| crystal | system | functional | remark | result |
|---|---|---|---|---|
| OH on a (2×2)-O overlayer at fcc hollows on Pt(111), θ_O = 1/4 ML | coverage 0.94 × 10¹⁴ cm⁻², molecular state | RPBE | not checked against measurements | adsorption energy E_ads (negative = exothermic) -1.83 eV |
| HCOOH coadsorbed with EtCp on Mo(110) (EtCp preadsorbed at 2.3 nm⁻²) | lateral cell area: 1.75 nm² | RPBE//rev-vdW-DF2 | the same calculation in rev-vdW-DF2 missed its lab check on clean surfaces | E_ads (negative if bound) -0.42 eV |
| SiHF3 adsorbed on the Rh(100) surface | - | rev-vdW-DF2 | this method missed its lab check; some starts fell apart, so it may be short-lived | E_ads (negative if bound) -0.21 eV; ΔEf (vs. HF(g), SiH4(g), H2(g)) -4.12 eV |
| Al(CH3)2Cl adsorbed on Al/Ni-terminated NiAl(110) precovered with 22.4 Ni per nm² | 0.94 nm² cell | optB88-vdW//rev-vdW-DF2 | the same calculation in rev-vdW-DF2 missed its lab check on clean surfaces; the surface itself rearranges; the program warned about an electronic state; the layer rearranges into a higher form than its reference, and a lower one may exist | E_ads (negative if bound) -2.47 eV; shift in adsorption energy vs. the clean surface (positive if weaker) -1.26 eV |
| adsorbed HBr on bare Ag(111) | coverage 0.87 × 10¹⁴ cm⁻², molecular state | vdW-DF2 | the same calculation in r2SCAN+rVV10 missed its lab check | adsorption energy E_ads (negative = exothermic) -0.19 eV |
| Si3H8 adsorbed on Si-terminated PtSi(011) (axes b < a < c) precovered with 3.8 CH2CHCH2 per nm² | lateral cell area: 1.58 nm² | r2SCAN+rVV10//rev-vdW-DF2 | the same calculation in rev-vdW-DF2 missed its lab check on clean surfaces | E_ads (negative if bound) -0.49 eV; shift in adsorption energy vs. the clean surface (positive if weaker) 0.03 eV |
| CF4 on fluorinated r-TiO2(110) with terminal and bridging F densities of 5.2 and 5.2 nm⁻² | coverage 0.87 × 10¹⁴ cm⁻², molecular state | rev-vdW-DF2//r2SCAN+rVV10 | not checked against measurements; depends on the slab's thickness; the surface is metastable, as it has a lower form | adsorption energy E_ads (negative = exothermic) -0.14 eV |
| InMe3 adsorbed on AlN(0001), with three F for every four top Al atoms | coverage 1.00 per nm², intact | ωB97M-V//r2SCAN+rVV10 | not checked against measurements; partly dissociated, with a bond stretched by over 18%; the slab has an unscreened polarization field; at best metastable, as a reacted form is lower in r2SCAN+rVV10; a bond of the surface opens | adsorption energy E_ads (negative = exothermic) -2.40 eV |